Simulation summary

According to r²SCAN, Ce-site Li (LiCe) in fluorite CeO2 has a nearest-neighbour Li–O distance, charge state +1 of 1.98 angstrom, an off-center distance of the Li dopant, charge state +1 of 0.73 angstrom, a nearest-neighbour Li–O distance, charge state 0 of 1.99 angstrom, an off-center distance of the Li dopant, charge state 0 of 0.56 angstrom, a nearest-neighbour Li–O distance, charge state -3 of 2.42 angstrom and an off-center distance of the Li dopant, charge state -3 of 0.04 angstrom.